First-principles data

The (111) ISF in Cu (copper) [Fm3̄m] was studied in LDA on r2SCAN geometries, where its fault energy per unit area equals 50.2 mJ/m².
Within LDA on r2SCAN geometries, the APB on (110) in AlSb (aluminium antimonide) [F4̄3m] (ε_zz = −3% (z ∥ plane normal), enthalpy at the corresponding fixed σ_zz) (remark: not checked against measurements) is found to have a fault energy per unit area of 430 mJ/m².
Within PBEsol on r2SCAN geometries, the deformation-type (intrinsic) stacking fault on (111) in a random fcc Ag₀.₇₅Zn₀.₂₅ alloy (local composition same as the bulk alloy (unsegregated)) (remark: the same calculation in r2SCAN missed its lab check) is found to have a stacking-fault energy γ_SF of -6.0 mJ/m².
The IDB* configuration of the (101̄0) inversion domain boundary in ZnO (zinc monoxide) [P6₃mc] was studied in PBEsol on r2SCAN geometries (remark: not checked against measurements), where its fault energy per unit area equals 163 mJ/m².
Within RPBE on r2SCAN geometries, the twin-like I3 (T2) stacking fault on (0001) planes in Hf (hafnium metal) [P6₃/mmc] (remark: not checked against measurements) is found to have a fault energy per unit area of 341 mJ/m².
Within PBEsol on r2SCAN geometries, the (0001) double Shockley stacking fault (5,1) in SiC (carborundum) [P6₃mc] (6H stacking, Zhdanov indices ordered towards the Si-face side) (remark: not checked against measurements) is found to have a fault energy per unit area of 24.3 mJ/m².
an intrinsic (111) stacking fault in compositionally disordered zinc-blende Ga₀.₅In₀.₅As (local composition same as the bulk alloy (unsegregated)) was studied in PBEsol on r2SCAN geometries (remark: the same calculation in r2SCAN missed its lab check), where its stacking-fault energy γ_SF equals 35.8 mJ/m².
Within r2SCAN meta-GGA, the intrinsic I_1 fault on the (0001) plane in InN (indium mononitride) [P6₃mc] (n-type, carrier concentration 2×10²⁰ cm⁻³) (remark: not checked against measurements) is found to have a fault energy per unit area of 40.2 mJ/m².
Within PBEsol on r2SCAN geometries, the APB on (111) in Pt₃Ti [Pm3̄m] (1/2[11̄0] translation across the fault plane) (remark: the same calculation in r2SCAN missed its lab check) is found to have a fault energy per unit area of 270 mJ/m².
Within PBEsol on r2SCAN geometries, the inversion domain boundary of the type IDB* on (11-20) in InAs [P63mc] (remark: not checked against measurements) is found to have a fault energy per unit area of 169 mJ/m².
Within LDA on r2SCAN geometries, the coherent twin boundary with (111) as the twin plane in ZnS (zinc monosulfide) [F4̄3m] (rotation twin, 3% tensile strain normal to the plane, including the work done against that constant stress) (remark: not checked against measurements) is found to have a fault energy per unit area of 4.3 mJ/m².
The three-layer twin on (111) in CdS (cadmium monosulfide) [F4̄3m] (both interfaces combined) was studied in LDA on r2SCAN geometries (remark: not checked against measurements), where its fault energy per unit area equals -4.6 mJ/m².